First-principles data

Crystal	System	Functional	Remark	Initial-state Zn 1s core-level binding energy shift relative to the Zn average in the defect-free film [eV]	Change in the atom's initial-state Zn 1s binding energy on introducing the defect [eV]
gallium zinc oxide (amorphous, 1 Ga per 2 Zn)	Zn atom (bonded to 4 O; 3.00 Å from the defect) at interstitial H (charge -1; as a hydroxyl; nearest metals Ga at 2.4 Å, Ga at 2.6 Å, Zn at 2.6 Å, Zn at 2.8 Å and Zn at 3.0 Å)	r²SCAN	not checked against measurements; a learned potential made the glass; metals trap two of the electrons, and in HSE06 such forms are almost never as stable as charge +1; without the cell's charged background, about 0.2 eV higher per unit of positive charge; with the core hole its sign may differ	-0.17	-0.04